First-principles data

r²SCAN+SOC gives Hf2Te3(11-20) (R-3) (10.3-Å-thick slab) a DOS within ~0.2 eV of EF of 0.423 states/eV per atom. r²SCAN+rVV10 gives a free-standing 2D crystal of V3Te2 (I4/mmm) (2-layer) a DOS within ~0.2 eV of EF of 0.705 states/eV per atom. LDA gives SrAuGa2Sn (Imm2) a DOS within ~0.2 eV of EF of 0.316 states/eV per atom. HSE predicts that Mo5Ag(100) (P2/m) (10.7-Å-thick slab) has a DOS within ~0.2 eV of EF of 0.560 states/eV per atom. optB86b-vdW predicts that a (110) slab of TiRuRhZn (t ≈ 8 Å, outermost Rh atoms replaced with Ni) (remark: doubtful) has a DOS within ~0.2 eV of EF of 0.655 states/eV per atom. MS-PBEl predicts that Mn2Au3Al(110) (P4mm) (9.5-Å-thick slab) has a DOS within ~0.2 eV of EF of 0.370 states/eV per atom, a near-EF spin polarization of -13.40 % and a largest single-site spin moment (m_max) of 4.232 Bohr magnetons. HSE predicts that SrNi2Ge(11-20) (R-3m) (6.1-Å-thick slab) has a DOS within ~0.2 eV of EF of 0.487 states/eV per atom. HSE gives Ti7Co6(10-11) (R-3m) (12.5-Å-thick slab) a DOS within ~0.2 eV of EF of 0.656 states/eV per atom. r²SCAN+D3(BJ) predicts that ordered TiS0.5Te1.5 (Pm) has a DOS within ~0.2 eV of EF of 0.326 states/eV per atom. r²SCAN predicts that the (001) surface of ScRu4Sn6 (I-42m) (9.8 Å film) has a DOS within ~0.2 eV of EF of 0.633 states/eV per atom. r²SCAN+D3(BJ)-ATM gives Ti2Nb5Mo(100) (I4/mmm) (9.1-Å-thick slab) a DOS within ~0.2 eV of EF of 1.355 states/eV per atom. r²SCAN predicts that MoIr (P4/mmm) has a DOS within ~0.2 eV of EF of 0.472 states/eV per atom and an average band velocity magnitude at EF of 7.737 10⁵ m/s. r²SCAN gives Au5Zn2(100) (C2/c) (12.7-Å-thick slab) a DOS within ~0.2 eV of EF of 0.323 states/eV per atom. HISS gives the (101) surface of CaNi2Cu4 (I4/mmm) (11.3 Å film) a DOS within ~0.2 eV of EF of 0.241 states/eV per atom. LDA gives the (11-20) surface of LaNiCu2 (R3m) (6.2 Å film) a DOS within ~0.2 eV of EF of 0.572 states/eV per atom. GGA-PBEsol predicts that Pd8InSn2(001) (Immm) (12.1-Å-thick slab) has a DOS within ~0.2 eV of EF of 0.389 states/eV per atom. LDA predicts that VB3 (R-3m) has a DOS within ~0.2 eV of EF of 0.168 states/eV per atom. LDA predicts that ScAsTe(100) (P4/nmm) (7.8-Å-thick slab) has a DOS within ~0.2 eV of EF of 0.147 states/eV per atom. HSE predicts that the (101) surface of Sc3Pt2In (P4/mmm) (6.3 Å film) (remark: doubtful) has a DOS within ~0.2 eV of EF of 0.738 states/eV per atom. r²SCAN gives CaRh2Al2 (P4/nmm) a DOS within ~0.2 eV of EF of 0.346 states/eV per atom. HSE gives Hf2CrN3(001) (I4/mmm) (13.1-Å-thick slab) a DOS within ~0.2 eV of EF of 0.176 states/eV per atom, a near-EF spin polarization of 0.42 % and a largest single-site spin moment (m_max) of 3.075 Bohr magnetons. BEEF-vdW predicts that La3RhAu (Cmcm) has a DOS within ~0.2 eV of EF of 0.992 states/eV per atom. r²SCAN+SOC predicts that CaZn2GaAl(100) (I-4m2) (6.1-Å-thick slab) has a DOS within ~0.2 eV of EF of 0.529 states/eV per atom. HSE gives UIr2Ge2 (P4/nmm) (remark: not the ground state) a DOS within ~0.2 eV of EF of 0.375 states/eV per atom, a near-EF spin polarization of 15.84 % and a largest single-site spin moment (m_max) of 2.156 Bohr magnetons. GGA-PBEsol predicts that the (100) surface of SnSi4C (Imm2) (5.4 Å film) has a DOS within ~0.2 eV of EF of 0.377 states/eV per atom. r²SCAN+rVV10 gives Zr5AgIn4(101) (P4/mmm) (9.2-Å-thick slab) a DOS within ~0.2 eV of EF of 0.845 states/eV per atom. r²SCAN predicts that the (10-11) surface of Rh2Ni3 (R-3m) (8.9 Å film) has a DOS within ~0.2 eV of EF of 1.097 states/eV per atom, a near-EF spin polarization of -47.43 % and a largest single-site spin moment (m_max) of 1.054 Bohr magnetons. GGA-PBEsol gives the (001) surface of Ti2AlO5 (Cmcm) (14.5 Å film) a DOS within ~0.2 eV of EF of 0.593 states/eV per atom. HSE gives the (100) surface of Fe3Co (P4/nmm) (4.2 Å film) a DOS within ~0.2 eV of EF of 0.293 states/eV per atom, a near-EF spin polarization of -24.62 % and a largest single-site spin moment (m_max) of 3.330 Bohr magnetons. HSE gives YScFe2CGe2 (Cm) a DOS within ~0.2 eV of EF of 0.373 states/eV per atom. GGA-PBEsol gives the (0001) surface of Fe2Co2Ge (R-3m) (8.2 Å film) a DOS within ~0.2 eV of EF of 0.484 states/eV per atom, a near-EF spin polarization of -19.08 % and a largest single-site spin moment (m_max) of 2.891 Bohr magnetons. rev-vdW-DF2 predicts that ZrPdAg(10-10) (P63/mmc) (12.3-Å-thick slab) has a DOS within ~0.2 eV of EF of 0.782 states/eV per atom.